## rhombohedral HgSeTeZn (space group R3m, rhombohedral)
PBE results
V/N: 30.0 A^3/atom

## monoclinic HfNiSi4 (space group P2/c, monoclinic), on the lattice of TiNiSi4
PW91 results
D(E) averaged from about 0.4 eV below to about 0.4 eV above EF: 0.335 states/eV per atom

## tetragonal KNaS6Ta2 (space group P4/mmm, tetragonal), at 4 GPa
LDA results
remark: doubtful
D(E) averaged from about 0.2 eV below to about 0.2 eV above EF: 0.302 states/eV per atom

## rhombohedral MgO2Zn (space group R3m, rhombohedral)
r2SCAN results
a-axis lattice constant: 3.228 Å
unit-cell edge length c: 15.71 Å
ρ_calc: 4.277 g/cc
average distance from each atom to its closest neighbor: 1.967 Å
minimum first-shell coordination distance d_min of Zn: 1.970 Å
distance from zinc to the furthest atom in its first coordination sphere: 1.983 Å

## monoclinic LaNb2O8Sc (space group C2, monoclinic), on the lattice of LaYNb2O8
PBEsol results
remark: doubtful
harmonic average of the effective mass of holes over crystal directions: 1.694 m0

## trigonal GeO4Si (space group P321, trigonal)
PBE results
conduction-band effective mass: 0.57 m0

## cubic BaTiO3 (space group Pm-3m), started as Pm-3m
PBE+U results
calculated VBM–CBM gap: 2.02 eV
measured: band gap 3.41 eV (thermal gap from high-temperature equilibrium conductivity (above 600 C), conductivity minimum vs PO2)

## LaPt5 (space group P6/mmm)
PBEsol results
ρ_calc: 16.85 g/cc
average distance from each atom to its closest neighbor: 2.755 Å
a-axis lattice constant: 5.380 Å
unit-cell edge length c: 4.379 Å
avg. NN distance at the La site (18 neighbors): 3.348 Å
measured: a = 5.386, c = 4.378 Å (Cu5Ca type)

## trigonal HgMg3S2Te2 (space group P3m1, trigonal)
PET-OMat-S (machine-learned potential) results
V/N: 29.4 A^3/atom

## orthorhombic Li2NiO7P2 (space group Imma, orthorhombic)
PBE results
V/N: 12.4 A^3/atom

## orthorhombic GeSiTaTi (space group Pmmm, orthorhombic), +2% biaxial strain in the (001) plane
PBEsol results
V/N: 15.7 A^3/atom

## trigonal Ge5SiSn2 (space group P3m1, trigonal)
r2SCAN results
a-axis lattice constant: 4.142 Å
unit-cell edge length c: 13.69 Å
ρ_calc: 5.133 g/cc
average distance from each atom to its closest neighbor: 2.507 Å

## matlockite (PbFCl) (space group P4/nmm), +3% biaxial strain in the (001) plane
LDA results
harmonic average of the effective mass of holes over crystal directions: 1.479 m0

## InGaAl2P4 (space group Cm), -4.5% biaxial strain in the (001) plane, other dimensions held
LDA results
conduction-band effective mass: 0.32 m0

## rhombohedral GeSi12Sn (space group R3m, rhombohedral), -1.5% biaxial strain in the (0001) plane
PBEsol results
strain along the (0001) plane normal: 0.743 %

## orthorhombic GeSi9W5 (space group Imm2, orthorhombic), -2.4% uniaxial strain along [010]
PBEsol results
a-axis lattice constant: 3.238 Å
b: 15.71 Å
unit-cell edge length c: 7.889 Å
ρ_calc: 10.30 g/cc
average distance from each atom to its closest neighbor: 2.592 Å
minimum first-shell coordination distance d_min of W: 2.577 Å